Q: What does r2SCAN give for V₁₂Ga₃Sn (Pmmm)?
A: The formation energy per atom is -0.20 eV per atom.

Task: estimate the r2SCAN result for Zn₂Te₂O₇ (P1).
Answer: formation energy per atom -1.22 eV per atom